Computed values

With PBEsol on HSE06 geometries, we obtain for the B–Fe complex (B_Ga–Fe_Ga) in wurtzite GaN (charge -1, spin 2, about C1 symmetry, nucleus: Ga with 4 N at 1.90 to 2.01 Å, 3.09 Å from the atom with the most spin) (remark: the isotropic part lacks core polarization) an isotropic hf interaction constant a of ⁶⁹Ga of 10.6 MHz and a ⁶⁹Ga anisotropic hyperfine parameter b (A∥ = a + 2b) of 0.60 MHz.